First-principles data

Formula  Space group  System  Functional  Remark  Result
orthorhombic In₃AsSb₂  Imm2, #44  In-site Zn (ZnIn) (next to 2 As and 2 Sb), Zn doping level: 16.7%  r²SCAN+D3(BJ)  -  theoretical largest E_g near the Fermi energy 0.207 eV; theoretical E_gap (HOMO-LUMO) 0.000 eV
monoclinic Pt₄Ni₃  Cm, #8  -  PET-OMat-S (machine-learned potential)  -  Voigt–Reuss–Hill shear modulus 74.03 GPa; VRH-averaged elastic modulus E 199.5 GPa
monoclinic ordered Sc₀.₅In₀.₁₂₅Al₀.₁₂₅Ga₀.₂₅N  P2/m, #10  -  r2SCAN meta-GGA  doubtful  CBM effective mass 0.37 m_e
ReSb4  P-1  -  PET-OMAD-S (machine-learned potential)  -  volume per atom 26.0 Å³/atom